C40 molybdenum disilicide, +2.4% biaxial strain in the (10-10) plane by B1WC → calculated minimum direct band gap 1.288 eV
HfSn4Se9Te in P3m1, on the lattice of HfPt4Se9Te by rVV10 → calculated energy gap 0.0 eV
CoSnCl5F in P1, at 0.5 GPa by PBEsol+DMFT → calculated energy gap 2.2 eV
Ba3CaTa2O9 in P-3m1 by PBEsol → volume per atom 14 Å³/atom
CuCNSe in P6_3mc, no. 186 by PET-OMat-S (machine-learned potential) (remark: without LO-TO splitting) → ω_max(Γ) 2173 cm^-1
WGe5C6 in C222 by LDA → average DOS within approximately ±0.4 eV of the Fermi level 0.321 states/eV per atom
HfNbCu in P4/nmm by r2SCAN → average DOS within approximately ±0.2 eV of the Fermi level 0.770 states/eV per atom, Voigt–Reuss–Hill shear modulus 58.76 GPa, VRH-averaged elastic modulus E 155.4 GPa, c11 213.2 GPa, c12 101.7 GPa, c13 111.5 GPa
MnMo2Ti in F-43m, no. 216, on the lattice of WMo2Mn by HSE06 → average DOS within approximately ±0.2 eV of the Fermi level 0.772 states/eV per atom, average Fermi velocity 4.354 10⁵ m/s